We ran PET-OMAD-S (machine-learned potential) on Ga4Se3Te3 [Cm, No. 8] (remark: without LO-TO splitting) and found that its highest Γ-point phonon frequency is 272 cm-1.

When Pb4Ca2Se3S3 [Pmmm, No. 47] is calculated with PBEsol, the directionally averaged hole effective mass (harmonic mean) is 0.248 mₑ and the median of the optical transition energies is 3.389 eV.

We ran HSE06 on hexagonal LaBr3(0001) [P6_3/m, No. 176] (film 15.6 angstroms in thickness) and found that its E_surf is 0.27 J/m2.

When Hg3ZnMg4F8 [R-3m, No. 166] is calculated with HSE06 (remark: doubtful: it includes the strain energy of another functional's geometry), the formation energy per atom is -2.60 eV per atom.